DFT results

InGaBAs3 (P3m1) (on the lattice of InGaBP3) was studied in PBEsol, where its mean nearest-neighbour distance equals 2.214 angstrom and its average distance from the As site to the atoms in its nearest-neighbour shell equals 2.267 angstrom.
tetragonal ordered Ge<sub>0.2</sub>Si<sub>0.8</sub>C (#82) was studied in LDA, where its cell volume per atom equals 10.3 Å^3/atom.
Within PBEsol, cubic AlNTi<sub>3</sub> (#221) (pressurized to 1.5 GPa) is found to have a length of lattice vector a of 4.076 angstrom, a crystallographic density D<sub>x</sub> of 4.527 g/cm3 and a mean nearest-neighbour distance of 2.207 angstrom. As measured, AlNTi3 (cubic antiperovskite, Pm-3m) at ambient pressure has a = 4.11 Å.
Within r2SCAN, HfZrO4 (Cmmm) is found to have a crystallographic density D<sub>x</sub> of 7.306 g/cm3, a mean nearest-neighbour distance of 2.085 angstrom, a length of lattice vector a of 6.842 angstrom, a b lattice parameter of 6.858 angstrom, a lattice parameter c of 3.233 angstrom and a minimum distance from Zr to any other atom of 2.102 angstrom.
Sn2CGe (R3m) was studied in r2SCAN, where its formation energy from the elements equals 0.65 eV/atom.
Within PBE, monoclinic NbO<sub>14</sub>TaY<sub>6</sub> (#12) (biaxially strained by -0.75% in the (010) plane) is found to have a maximum first-shell Y–neighbour separation r<sub>max</sub> of 2.636 angstrom and an ε<sub>⊥</sub> (normal to the (010) plane) of 0.641 %.
Within PBE, a 2D slab of NbS<sub>2</sub>TaTe<sub>2</sub> is found to have a density of states N(E) averaged over approximately E<sub>F</sub> ± 0.2 eV of 0.821 states/eV per atom.
Within PBE+D3(BJ), trigonal Hf<sub>2</sub>S<sub>2</sub>SeTe (#156) is found to have a length of lattice vector a of 3.690 angstrom, a lattice parameter c of 48.72 angstrom, a crystallographic density D<sub>x</sub> of 7.257 g/cm3, a mean nearest-neighbour distance of 2.613 angstrom, a shortest center-to-vertex distance in the Se coordination polyhedron of 2.673 angstrom and a maximum first-shell Se–neighbour separation r<sub>max</sub> of 2.677 angstrom.
orthorhombic BaO<sub>6</sub>Ru<sub>2</sub>Sr (#38) was studied in WC, where its calculated band gap E<sub>g</sub> equals 0.00 eV.
Within vdW-DF-cx, monoclinic O<sub>4</sub>VW (#14) (antiferromagnetic order between adjacent (001) planes) is found to have a cell volume per atom of 10.5 Å^3/atom.
orthorhombic GeO<sub>8</sub>SiTi<sub>2</sub> (#71) (under biaxial strain of +1.5% in the (001) plane, other dimensions fixed) was studied in r2SCAN, where its mean nearest-neighbour distance equals 1.865 angstrom, its shortest center-to-vertex distance in the Ge coordination polyhedron equals 1.906 angstrom and its maximum first-shell Ge–neighbour separation r<sub>max</sub> equals 1.924 angstrom.
Within optB88-vdW, W2Mo2S3Te5 (Pm) (remark: doubtful: the gap is so narrow that the bands may be inverted) is found to have a conduction-band effective mass of 0.56 m0.
SnSiO4 (P-3m1) was studied in r2SCAN (remark: doubtful), where its formation energy from the elements equals -2.02 eV/atom.
Within PBE, delta-WN (P-6m2) (at 8 GPa) is found to have a density of states N(E) averaged over approximately E<sub>F</sub> ± 0.2 eV of 0.500 states/eV per atom and an average Fermi velocity of 7.239 10⁵ m/s.
Within GFN1-xTB (tight binding), rhombohedral ordered Ge<sub>0.7</sub>Si<sub>0.3</sub> (#160) (remark: without LO-TO splitting) is found to have a maximum zone-center phonon frequency (no LO-TO splitting) of 377 cm^-1.
Within PBE, Pt3IrAl4 (R3) is found to have a calculated band gap E<sub>g</sub> of 0.00 eV.